First-principles data

- AcSbTe [Pnma]: PBE net spin moment 0.0 μB per atom
- Rb₂Hg(TeO₃)₂ [R3̄m]: r2SCAN+rVV10 volume 19 Å^3/atom
- HfTaMn4 [F-43m]: r²SCAN net spin moment 0.0 μB per atom
- ZrVH4 [P4/mmm]: r²SCAN net spin moment 0.3 μB per atom
- HfIrGa2 [Cmcm]: r²SCAN modulus of rigidity 63 GPa, Young's modulus 168 GPa
- PbLu₂O₄ [Cmcm]: an optimally tuned hybrid with spin-orbit coupling calculated band gap 3.7 eV
- AgVF₇ [C2/c]: r²SCAN volume 16 Å^3/atom
- BeAl2Sb2Te [Imm2]: HSEsol calculated band gap 1.7 eV